Calculated properties

We ran transition-state theory on rev-vdW-DF2//r2SCAN+rVV10 on the reaction C3H4F3S* + H* → CF3C2H4SH at a full inhibitor layer of CF3C2H4SH (bound by CF3C2H4SH + OH* → C3H4SF3* + H2O; 3.3 per nm²) on a-HfO2 with an OH site density of 6.7 sites/nm² (1.19 nm² supercell) (remark: r2SCAN+rVV10 missed its lab check on layers' densities and losses; no saddle was found; one patch of a glass that a learned potential made; the loss may only thin the layer) and found that its lg(r_net / s⁻¹) per site, competing pathways excluded, T = 150 °C is -6.1, its lg(r_net / s⁻¹) per site, competing pathways excluded, T = 250 °C is -1.4, its lg(r_net / s⁻¹) per site, competing pathways excluded, T = 350 °C is 1.8 and its lg(r_net / s⁻¹) per site, competing pathways excluded, T = 450 °C is 4.1.